Simulation summary

Calculations on an isolated Ru adatom on Cu(100) with 25% In in the top layer with r²SCAN+rVV10 (remark: the adatom is metastable, as it's lower once it enters or rearranges the surface; the added element's arrangement is assumed) yield an adatom–Cu bond length (shortest) at the most stable site of 2.41 Å, a vertical adatom height in the most favourable adsorption site, referenced to the clean surface's outermost atom of 1.22 Å, a QTAIM (Bader) charge at the minimum-energy site of -0.08 e and a magnitude of the adatom's Hirshfeld magnetic moment (spin only) at the lowest-energy site of 2.19 μ_B.